| formula | space group | system | method | remark | result |
|---|---|---|---|---|---|
| (001)-oriented SrCo4Ge6 surface | I-42m | 8.5 Å thick film | HSE06 | doubtful: it includes the strain energy of another functional's geometry | surface energy σ 1.29 J/m2 |
| RuPtZnAl | F-43m | (110) surface, 4.2 Å film | rev-vdW-DF2 | - | work function Φ 4.99 eV |
| Ni2AuCu | P4mm | - | MACE-MPA-0 (machine-learned potential) | - | G_Hill 53.69 GPa; isotropic Young's modulus in the Voigt–Reuss–Hill (VRH) scheme 144.8 GPa; C11 230.8 GPa; C12 106.6 GPa; C13 144.2 GPa; C33 180.8 GPa |
| Zn4As2Se | Cmcm | substitutional Bi on the As site (6-fold site), 1 out of 8 | r2SCAN+rVV10+SOC | doubtful: it includes the strain energy of another functional's geometry | ΔE_sub 1.27 eV |
| Sr2AuZn4Ge3 | C222 | substitutional K on the Sr site, 1 out of 6 | r2SCAN | - | length of lattice vector a 6.087 angstrom; lattice parameter b 6.141 angstrom; c-axis length 10.83 angstrom; mean dopant–neighbour distance over the 16 closest atoms 3.398 angstrom; ΔV_atom/V_atom 0.409 % |
| RbLiCdS2 | C2/m | neutral vacancy on the S sublattice (5-fold site), pure-element reservoirs, 30-atom supercell | PBEsol | - | defect formation energy 2.85 eV |
| (001)-oriented HfTiAuN surface | Cmcm | 4.3 Å thick film | PBEsol | - | work function Φ 3.92 eV |
| Sc6Ge2PTe3 | C2/m | neutral vacancy on the Te sublattice (site 1 of 2), pure-element reservoirs, 36-atom supercell | r2SCAN | - | defect formation energy 3.79 eV |
| Sc8As4SbPSe2 | C2/m | - | r2SCAN | - | mean interatomic distance between phosphorus and its 6 nearest neighbouring atoms 2.725 angstrom; mean interatomic distance between antimony and its 6 nearest neighbouring atoms 2.831 angstrom |
| Na6AsBi | P-6m2 | - | HISS | - | calculated smallest valence-to-conduction band gap at the same k-point 0.571 eV |
| (100)-oriented CrAu8 surface | I4/mmm | 8.6 Å thick film | HSE06 | - | N(E) within ~0.2 eV of E_F 0.282 states/eV per atom; spin polarization near E_F 10.45 %; maximum spin magnetic moment on a single atom 4.085 μB |
| InGaAl4P6 | P3m1 | - | HSE06 | - | calculated widest gap in the density of states around E_F 1.813 eV; calculated HOMO-LUMO energy gap ΔE_HL 1.813 eV |
| Ba6Au3Sb2As | Immm | - | PET-OMat-S (machine-learned potential) | - | polycrystalline shear wave velocity 1.466 km s⁻¹; θ_D from elastic constants 149.1 K |
| Rh2ZnGe | Fm-3m | neutral Ge-on-Zn antisite, 32-atom cell | r2SCAN+SOC | - | N(E) within ~0.4 eV of E_F 0.543 states/eV per atom |
| V5Ge | Cmmm | (010) surface, 18.4 Å film | r2SCAN-L | - | N(E) within ~0.2 eV of E_F 1.026 states/eV per atom |
| (111)-oriented antifluorite K2Po surface | - | 4.8 Å thick film | HSE06 | - | CBM depth below vacuum 1.52 eV |
| Ni3W | Pm-3m | - | HSE06 | - | net magnetization 0.53 μB/atom |
| Y4MnRe5Ni2Si8 | I-42m | - | HSE06 | doubtful: the cell isn't fully relaxed | E_f -0.64 eV atom⁻¹ |
| BaSrPt | F-43m | - | PBEsol | - | E_f -0.57 eV atom⁻¹ |
| (100)-oriented SrCaAg surface | I4mm | 5.7 Å thick film | EV93 | - | N(E) within ~0.2 eV of E_F 0.842 states/eV per atom |
| Ag2CoAlF7 | Imma | Cl substituting for F (next to 2 Co), 1 in 28 | PBEsol | doubtful: two programs disagree under PBEsol | ΔE_sub 1.38 eV |
| Mg2Rh5AlB2 | P4/mbm | substitutional Ni on the Rh site (4-fold site), 10% Ni doping | PBEsol | - | N(E) within ~0.4 eV of E_F 0.286 states/eV per atom |
| (11-20)-oriented Sc3Zn2Ga surface | P-3m1 | 9.3 Å thick film | LDA (VWN) | - | N(E) within ~0.2 eV of E_F 1.095 states/eV per atom |
| (001)-oriented SnGe2 surface | Cmcm | hydrogen-terminated film, 13.7 Å thick | HSE06 | - | work function Φ 3.99 eV |
| SrRh2B2N | I4/mmm | neutral N vacancy, 30-atom cell | PBEsol | - | N(E) within ~0.4 eV of E_F 0.237 states/eV per atom |
| MnPd4Cu4 | I4/mmm | (110) surface, 11.1 Å film | HSE06 | - | net magnetization 0.52 μB/atom |
| Ta2ZnBr6 | C2/m | - | rev-vdW-DF2 | - | E_f -0.88 eV atom⁻¹ |
| Mg4IrNiIn2 | P-6m2 | substitutional Mn on the Mg site (next to 3 In, 3 Ir, 4 Mg and 1 Ni), 1 out of 16 | PBEsol | - | N(E) within ~0.4 eV of E_F 0.484 states/eV per atom; spin polarization near E_F -3.41 %; total magnetic moment per cell 3.452 μB; maximum spin magnetic moment on a single atom 3.493 μB |
| Ga6P4AsSb | P3m1 | neutral P vacancy (site 4 of 4), 36-atom cell, from the pure elements | WC | doubtful: it includes the strain energy of another functional's geometry | defect formation energy 3.16 eV |
| NaBiF6 | R-3 | substitutional Li on the Na site, 1 out of 4 | r2SCAN+D3(BJ) | - | ΔE_sub 0.04 eV |
| ordered MgZr0.75Ti0.25O3 | P-1 | - | PBEsol | - | hole conductivity effective mass (directional harmonic mean) 0.856 m0; G_Hill 91.45 GPa; isotropic Young's modulus in the Voigt–Reuss–Hill (VRH) scheme 233.7 GPa; maximum phonon frequency at Γ (simulation cell) 748.8 1/cm; isotropic Poisson ratio (VRH) 0.278; v_L (polycrystal) 8.020 km s⁻¹ |
| Zr7Te | Fm-3m | substitutional Cl on the Te site, 1 out of 4 | r2SCAN | - | N(E) within ~0.4 eV of E_F 1.148 states/eV per atom |